Simulation summary

Calculations on the gas-phase oxidative addition Ir(Me-amd)(CO) + SiH2Cl2 → Ir(Me-amd)(SiH2Cl)Cl(CO) (Me-amd: N,N'-dimethylacetamidinate) with ωB97X-D3(BJ) yield a change in entropy from reactants to products at 298 K and 1 bar of -185.4 J/(mol K) and a reaction zero-point energy change ΔE_ZPE of 4.2 kJ/mol. With HSE06, we obtain for the hydrogen–yttrium complex (H_i–Y_Hf) in hafnium zirconate (HfZrO4) (space group No. 7) (polar orthorhombic phase, Hf and Zr in alternate (001) planes, charge +1, spin 1/2, about C1 symmetry, nucleus: Zr with 7 O at 2.09 to 2.27 Å, 2.11 Å from the atom with the most spin) (remark: the isotropic part lacks core polarization) a ⁹¹Zr dipolar hyperfine term T (A∥ = a_iso + 2T) of 0.38 MHz. With r2SCAN ΔSCF on r2SCAN+rVV10 geometries, we obtain for a C atom (bonded to 3 H and N; C-N 1.45 Å) of intact adsorbed Mo(NMe2)4 on bare Mo(110) (coverage 0.89 per nm²) (remark: not checked against measurements; partly dissociated, with a bond stretched by over 18%; the hole is probably overscreened in this small cell; a charge-transfer final state, so the main line may lie higher) a core-level C 1s binding-energy shift (relative to C bonded to 3 H and N in gaseous Mo(NMe2)4, after adding the adsorbate-free surface's work function) of 0.50 eV and a final-state (screening) part of the C 1s shift (relative to C bonded to 3 H and N in gaseous Mo(NMe2)4, after adding the adsorbate-free surface's work function) of -1.88 eV. Calculations on gaseous Ni(CH2CHCH2)Br with ωB97M-V//ωB97X-D3(BJ) yield a ΔE(singlet → triplet) of 25.8 kJ/mol. Calculations on the TaBr5* → TaBr4* + Br* step on Al-terminated Al3Ta(110) at a C2H5 precoverage of 5.0 nm⁻² (in-plane cell area 1.4 nm²) with rev-vdW-DF2 (remark: this method missed its lab check on clean surfaces' barriers; the layer rearranges into a higher form than its reference, and a lower one may exist) yield a barrier height from the adsorbed reactant to the transition state of 0.68 eV and an E_a,app (from the gas-phase reactant) of 0.17 eV. With LAK on r2SCAN geometries, we obtain for a Zn atom (bonded to 4 O; 2.43 Å from the defect) at an O vacancy holding two H (charge +2; as one H on metal and a hydroxyl; the missing O was bonded to 1 Ga and 3 Zn; nearest metals Ga at 1.7 Å, Zn at 2.1 Å, Zn at 2.1 Å, Zn at 2.3 Å and Zn at 3.4 Å) in amorphous Ga-Zn oxide (Ga:Zn = 1:5) (remark: such values missed their lab check; a learned potential made the glass) a ⁶⁷Zn quadrupole coupling constant (C_Q) of 18.4 MHz. With HSE06 on r2SCAN geometries, we obtain for an O atom (bonded to 2 In and 2 Ga; 3.39 Å from the defect) at an O vacancy holding two H (charge +2; as one H on metal and a hydroxyl; the missing O was bonded to 4 In; nearest metals In at 2.1 Å, In at 2.5 Å, In at 2.6 Å, In at 3.1 Å and In at 3.7 Å) in amorphous In-Ga-Zn-O (In:Ga:Zn = 3:1:1) (remark: such values missed their lab check; a learned potential made the glass; the sign means little, as η is near 1) a C_Q (e²qQ/h) of ¹⁷O of 1.37 MHz. Calculations on Sc on Hf's site in HfO2 (space group Pca21) (net spin 2 μB at charge +1 and 1 μB at charge 0) with r2SCAN (remark: the same atoms are lower as another defect; one charge would lose its carrier to a band; from an extrapolated curve; such barriers missed their lab check, and real ones can be far lower) yield a hole capture barrier E_b (classical, CCD, initial charge state q = 0) of 0.22 eV and an activation barrier for capture of a hole at charge 0, Marcus model of 0.23 eV. With PBEsol, we obtain for the band of the Ga-O stretch of O bonded to Ga and Mo (mixed with the Mo-O stretch of O bonded to Ga and Mo; the higher in wavenumber of 2 such; one mode per cell) at the reacting site after the step O-H* + O-MoO2Cl* → (O)2MoO2* + HCl (earlier: MoO2Cl2 binds at O-H and loses Cl as HCl) on amorphous InGaZnO4 with a surface OH density of 6.9 nm⁻² (in-plane cell area of 1.2 nm²) (remark: not checked against measurements; one small patch, and a learned potential made the glass; the product may have lower forms; rough, from few k-points) an IR intensity per cell summed over both in-plane directions of 12 km/mol. Calculations on the tantalum–nitrogen complex (Ta_Zr–N_O) in monoclinic zirconium(IV) oxide (space group No. 14) (charge -1, spin 1/2, on the O site with 4 Zr at a mean 2.21 Å, about C1 symmetry, nucleus: Zr with 6 O at 2.08 to 2.29 Å and 1 N at 2.12 Å, 3.93 Å from the atom with the most spin) with PBEsol on HSE06 geometries (remark: hardly checked against measurements for such a metal; the isotropic part lacks core polarization) yield a ⁹¹Zr dipolar hyperfine term T (A∥ = a_iso + 2T) of -1.30 MHz. Calculations on 0.781 at.% Mg-substituted Ge (Fd-3m, impurity density 3.4×10²⁰ cm⁻³) (periodic dopants in the neutral charge state, undoped r2SCAN lattice vectors, spin-orbit effects omitted, bottom of the conduction band taken at L) with r2SCAN (remark: the same calculation in HSE06 missed its lab check; the band edge that is followed isn't the host's outermost in this method) yield a calculated hole-induced band gap change in the pristine host (jellium model, equal carrier density) of 0.008 eV. Calculations on a Ga atom (bonded to 5 O; 3.34 Å from the defect) at an O vacancy (charge +2; the missing O was bonded to 2 Ga and 1 Zn; nearest metals Zn at 2.2 Å, Ga at 2.4 Å, Ga at 2.9 Å, Zn at 3.3 Å and Ga at 3.3 Å) in Ga-Zn-O in the amorphous phase (Ga:Zn at. ratio 5:1) with LAK on r2SCAN geometries (remark: such values missed their lab check; a learned potential made the glass; includes a lasting rearrangement of the glass) yield a ⁷¹Ga QCC (C_Q) of -7.4 MHz. With r2SCAN, we obtain for an O atom (bonded to 2 In and 1 Zn; to 3 In and 1 Zn without the defect; 2.74 Å from the defect) at an O vacancy holding one H (charge -1; as H on metal; the missing O was bonded to 3 In and 1 Zn; nearest metals Zn at 1.7 Å, In at 1.9 Å, In at 2.0 Å, In at 2.4 Å and Ga at 3.7 Å) in amorphous In-Ga-Zn-O (In:Ga:Zn = 2:1:1) (remark: not checked against measurements; a learned potential made the glass; it may ionize in a larger cell; metals trap two of the electrons, and in HSE06 such forms are almost never as stable as charge +1; without the cell's charged background, about 0.2 eV higher per unit of positive charge; with the core hole its sign may differ) an initial-state O 1s core-level binding energy shift relative to the O average in the defect-free film of -0.25 eV and an O 1s BE shift (initial state only, same atom, defective minus pristine) of -0.18 eV. With HSE06 on r2SCAN geometries (VASP), we obtain for O solute atom at an Se lattice site near the I2 SF on (0001) of cadmium(II) selenide (CdSe) (space group No. 186) (in the q = 0 charge state) (remark: not checked against measurements) an E_seg at the site nearest the fault plane, negative for binding of 0.028 eV and a ΔE_seg (most favorable site near the fault, negative = segregation favored) of -0.001 eV. With transition-state theory with Eckart tunneling on ωB97M-V//ωB97X-D3(BJ), we obtain for the gas-phase protolysis MnCp2 + HCOOH → Mn(HCOO)Cp + CpH (remark: this method missed its lab check on rates; a ground state's spin is unsure) a log10(k_∞/cm³ molecule⁻¹ s⁻¹) at 100 °C of -14.6, a log10(k_∞/cm³ molecule⁻¹ s⁻¹) at 200 °C of -14.6, a log10(k_∞/cm³ molecule⁻¹ s⁻¹) at 300 °C of -14.5 and a log10(k_∞/cm³ molecule⁻¹ s⁻¹) at 400 °C of -14.5. Calculations on cobalt monoaluminide (CoAl) (space group No. 221) (under uniaxial compression along [100], all other stress components relaxed) with r2SCAN (remark: run without spin, though a magnetic state lies lower at the highest stress; past the first instability in r2SCAN) yield an interatomic distance of the Co-Co neighbours stretched most by the load at 8% strain in compression of 2.882 Å, an interatomic distance of the Co-Co neighbours stretched most by the load at 10% strain in compression of 2.900 Å, an interatomic distance of the Co-Co neighbours stretched most by the load at 12% strain in compression of 2.918 Å, an interatomic distance of the Co-Co neighbours stretched most by the load at 14% strain in compression of 2.938 Å, an interatomic distance of the Co-Co neighbours stretched most by the load at 16% strain in compression of 2.960 Å and an interatomic distance of the Co-Co neighbours stretched most by the load at 18% strain in compression of 2.984 Å. With HSE06 ΔSCF on r2SCAN+rVV10 geometries, we obtain for an O atom (bonded to C, and to Ge of the surface) of intact adsorbed acetone on bare Ge(100), with buckled dimers (p(2×2)) (coverage 0.78 per nm²) an O 1s BE (vs. E_vac of the adsorbate-free surface, one-point calibration to experiment) of 535.02 eV. Calculations on a bilayer of α-In2Se3-type In2S3 (fourfold side down) sliding from AbBcA BaAcB to AbBcA CbBaC stacking (stacking notation starts at the bottom, capitals mark anions) with rev-vdW-DF2 (remark: not checked against measurements; rough, as the gap is nearly or fully closed; a layer's own planes slip at some shifts, so it may keep its form only by symmetry; this method probably binds layers somewhat too strongly) yield an interlayer binding energy (in AbBcA BaAcB stacking) of 16.42 meV/Å². With HSE06, we obtain for a scandium substitutional on silicon in sinoite (disilicon dinitride oxide) (total spin moment of 1 μB in the 0 charge state and 0 μB in the -1 charge state) (remark: such energies were too low in their lab check) a vertical PL energy, conduction band electron captured by the defect at q = 0 of 4.62 eV and a vertical hole photoionization energy of the defect in charge state 0 of 1.98 eV. With r2SCAN+rVV10, we obtain for a tellurium substitutional on sulfur in CdI2-type hafnium(IV) sulfide a tellurium Bader net charge at a total defect charge of 0 of -0.80 e. With optB88-vdW//rev-vdW-DF2, we obtain for Si2H6* → SiH3SiH2* + H* on the Ni-terminated (100) surface of δ-Ni2Si (b < a < c setting) with 2.9 CH2CHCH2/nm² preadsorbed (in-plane cell area 1.05 nm²) (remark: the same calculation in rev-vdW-DF2 missed its lab check on clean surfaces' barriers; the layer rearranges into a higher form than its reference, and a lower one may exist; it may split as it lands) a barrier height from the adsorbed reactant to the transition state of 0.06 eV. With r2SCAN+rVV10, we obtain for a bilayer of H-MoSTe (S-Mo-Te from the bottom) with its upper layer shifted 1/6 of the cell's long diagonal from AbA AbA stacking (sites lettered from the bottom, anions in capitals, AbA BcB is at 1/3) (remark: not checked against measurements; rough, as the gap is nearly or fully closed) a stacking energy relative to AbA BcB of 53.22 meV per unit cell, an interlayer distance between facing atomic planes of 3.656 Å and an electrostatic potential step Δφ across the slab (vacuum above minus below) of 2606.8 mV. Calculations on the reaction H(g) → H(surface) on H/ML-MoS2 at 2.9 H per nm² (surface area of 1.40 nm² per cell) with RPBE//r2SCAN+rVV10 (remark: not checked against measurements; a rebuilt layer, which a real surface needn't reach) yield a coverage-averaged reaction energy, 0 → this coverage of -1.13 eV. Calculations on one He atom in WO3 with an amorphous structure with rev-vdW-DF2 on r2SCAN+rVV10 geometries (remark: not checked against measurements; a learned potential made the glass; its cells are open ones, with large voids; in some cells the top is approximate, as no saddle converged, or the barrier is only a lower bound for its path, or a lower path may be missing) yield a median permeation activation energy E_P (3 cells, maximum along the most favorable pathway through the glass, measured from the free gas) of -0.02 eV.